DFT (PBE) run on Sn2TaS2 [R3m] finished: density = 7.04 g/cm³, energy above competing phases = 54 meV/atom, cohesive energy = 4.76 eV/atom, states at Fermi level = 0.53 per eV per atom